In4P3Sb (space group P3m1) | GFN1-xTB (tight binding) (remark: without LO-TO splitting) | highest optical phonon frequency at Γ 340 cm⁻¹
TiNiSi (space group F-43m, No. 216), (110) plane strained biaxially by -3.6%, remaining dimensions unchanged | PET-MAD-S 1.6 (machine-learned potential) (remark: without LO-TO splitting) | highest optical phonon frequency at Γ 417 cm⁻¹